DFT results

formula	symmetry	theory	remark	result
ordered YIn0.5Ga2.5	I4/mmm, tetragonal	PBEsol	doubtful	DOS near EF (about ±0.2 eV) 0.382 states/eV per atom
NbTaCN	R3m, rhombohedral	PBE	-	DOS near EF (about ±0.2 eV) 0.283 states/eV per atom; mean carrier speed at the Fermi energy 7.965 10⁵ m/s